Computed values

non-crystalline Al0.59La0.41O1.5 by r2SCAN+rVV10 (remark: a learned potential made the glass) → harmonic specific heat at 100 K 0.191 J/(g K), harmonic specific heat at 150 K 0.287 J/(g K), harmonic specific heat at 200 K 0.363 J/(g K), harmonic specific heat at 250 K 0.422 J/(g K), harmonic specific heat at 300 K 0.467 J/(g K), harmonic specific heat at 400 K 0.527 J/(g K)
non-crystalline In0.52Zn0.48Ox by r2SCAN+rVV10 (remark: a learned potential made the glass) → harmonic specific heat at 500 K 0.465 J/(g K), harmonic specific heat at 600 K 0.477 J/(g K)
non-crystalline Nb0.4Ta0.3Ti0.3O2.35 by r2SCAN+rVV10 (remark: a learned potential made the glass) → harmonic specific heat at 100 K 0.174 J/(g K), harmonic specific heat at 150 K 0.265 J/(g K), harmonic specific heat at 200 K 0.335 J/(g K), harmonic specific heat at 250 K 0.389 J/(g K), harmonic specific heat at 300 K 0.429 J/(g K), harmonic specific heat at 400 K 0.481 J/(g K)
amorphous Al47Hf39Si14 oxide by r2SCAN+rVV10 (remark: a learned potential made the glass) → harmonic specific heat at 100 K 0.145 J/(g K), harmonic specific heat at 150 K 0.232 J/(g K), harmonic specific heat at 200 K 0.306 J/(g K), harmonic specific heat at 250 K 0.365 J/(g K), harmonic specific heat at 300 K 0.411 J/(g K), harmonic specific heat at 400 K 0.474 J/(g K)
amorphous Ge39Ba37Si24 oxide by r2SCAN+rVV10 (remark: a learned potential made the glass) → harmonic specific heat at 500 K 0.506 J/(g K), harmonic specific heat at 600 K 0.527 J/(g K)
non-crystalline Zr0.61Al0.39O1.8 by r2SCAN+rVV10 (remark: a learned potential made the glass) → harmonic specific heat at 100 K 0.182 J/(g K), harmonic specific heat at 150 K 0.300 J/(g K), harmonic specific heat at 200 K 0.397 J/(g K), harmonic specific heat at 250 K 0.472 J/(g K), harmonic specific heat at 300 K 0.527 J/(g K), harmonic specific heat at 400 K 0.600 J/(g K)
non-crystalline Ta0.37La0.36Hf0.27O2 by r2SCAN+rVV10 (remark: a learned potential made the glass) → harmonic specific heat at 100 K 0.135 J/(g K), harmonic specific heat at 150 K 0.194 J/(g K), harmonic specific heat at 200 K 0.238 J/(g K), harmonic specific heat at 250 K 0.270 J/(g K), harmonic specific heat at 300 K 0.294 J/(g K), harmonic specific heat at 400 K 0.325 J/(g K)
non-crystalline Ti0.39Hf0.31Zr0.19Nb0.11O2.06 by r2SCAN+rVV10 (remark: a learned potential made the glass) → harmonic specific heat at 500 K 0.501 J/(g K), harmonic specific heat at 600 K 0.519 J/(g K)
non-crystalline Zr0.91Ta0.09O2.04 by r2SCAN+rVV10 (remark: a learned potential made the glass) → harmonic specific heat at 100 K 0.167 J/(g K), harmonic specific heat at 150 K 0.264 J/(g K), harmonic specific heat at 200 K 0.339 J/(g K), harmonic specific heat at 250 K 0.395 J/(g K), harmonic specific heat at 300 K 0.435 J/(g K), harmonic specific heat at 400 K 0.485 J/(g K)
a-Ni0.55Co0.34Ta0.11 by DFT-r2SCAN (remark: a learned potential made the glass; some cells are partly ordered) → harmonic specific heat at 100 K 0.196 J/(g K), harmonic specific heat at 150 K 0.260 J/(g K), harmonic specific heat at 200 K 0.291 J/(g K), harmonic specific heat at 250 K 0.308 J/(g K), harmonic specific heat at 300 K 0.319 J/(g K), harmonic specific heat at 400 K 0.329 J/(g K)
amorphous Al67Li20Ti13 oxide by r2SCAN+rVV10 (remark: a learned potential made the glass) → harmonic specific heat at 100 K 0.248 J/(g K), harmonic specific heat at 150 K 0.434 J/(g K), harmonic specific heat at 200 K 0.595 J/(g K), harmonic specific heat at 250 K 0.726 J/(g K), harmonic specific heat at 300 K 0.827 J/(g K), harmonic specific heat at 400 K 0.965 J/(g K)
a-Fe0.64Mo0.13B0.23 by DFT-r2SCAN (remark: a learned potential made the glass) → harmonic specific heat at 100 K 0.216 J/(g K), harmonic specific heat at 150 K 0.306 J/(g K), harmonic specific heat at 200 K 0.361 J/(g K), harmonic specific heat at 250 K 0.396 J/(g K), harmonic specific heat at 300 K 0.419 J/(g K), harmonic specific heat at 400 K 0.446 J/(g K)
non-crystalline Ge0.14Sb0.2Se0.66 by r2SCAN+rVV10 (remark: a learned potential made the glass) → harmonic specific heat at 500 K 0.283 J/(g K), harmonic specific heat at 600 K 0.284 J/(g K)
non-crystalline Hf0.48Y0.33Si0.19O1.84 by r2SCAN+rVV10 (remark: a learned potential made the glass) → harmonic specific heat at 100 K 0.146 J/(g K), harmonic specific heat at 150 K 0.218 J/(g K), harmonic specific heat at 200 K 0.274 J/(g K), harmonic specific heat at 250 K 0.316 J/(g K), harmonic specific heat at 300 K 0.348 J/(g K), harmonic specific heat at 400 K 0.390 J/(g K)
non-crystalline Si0.65N0.3O0.05 (density 2.504 g/cm³) by r2SCAN+rVV10 (remark: a learned potential made the glass) → harmonic specific heat at 500 K 0.902 J/(g K), harmonic specific heat at 600 K 0.947 J/(g K)
non-crystalline Al0.72Ta0.28O1.78 by r2SCAN+rVV10 (remark: a learned potential made the glass) → harmonic specific heat at 500 K 0.596 J/(g K), harmonic specific heat at 600 K 0.625 J/(g K)